DFT results

Ag2CdSnTe4 (I-42m) | HSE06 hybrid DFT | volume 34.1 Å3/atom
Co2FeAl (Fm-3m), (110) surface | r2SCAN meta-GGA | WF 4.77 eV